DFT results

Q: What does PBEsol ΔSCF on HSE06 geometries give for a Hf atom (bonded to 5 O at 1.96 to 2.32 Å and 1 N at 2.31 Å; bonded to the added N; 0.5 Å into the amorphous HfO2 from the interface) at an O vacancy with added N (charge +2; spin moment 1 μB; 0.6 Å into the amorphous HfO2 from the interface) in a stack of amorphous HfO2 on amorphous InGaZn4O7 (remark: atoms' shifts narrowly missed their lab check; one small model of the interface; includes a wider rearrangement of the stack; the frozen core made Hf's shifts 21% too large in test molecules)?
A: The initial-state contribution to the Hf 4f core-level shift relative to the same atom without the defect is -0.13 eV and the final-state term of ΔEB(Hf 4f) relative to the same atom in the defect-free model is -0.02 eV.

Q: What does PBEsol ΔSCF on HSE06 geometries give for a Hf atom (bonded to 8 O at 1.99 to 2.40 Å; 3.2 Å from the defect's centre; 2.9 Å into the amorphous HfO2 from the interface) at an O vacancy with added N (charge +4; spin moment 1 μB; 0.3 Å into the amorphous HfO2 from the interface) in a stack of amorphous InGa₃Zn₂O₈ capped with amorphous HfO₂ (remark: atoms' shifts narrowly missed their lab check; one small model of the interface; includes a wider rearrangement of the stack; atoms move off their sites; the frozen core made Hf's shifts 21% too large in test molecules)?
A: The initial-state contribution to the Hf 4f core-level shift relative to the same atom without the defect is 0.35 eV and the final-state term of ΔEB(Hf 4f) relative to the same atom in the defect-free model is -0.06 eV.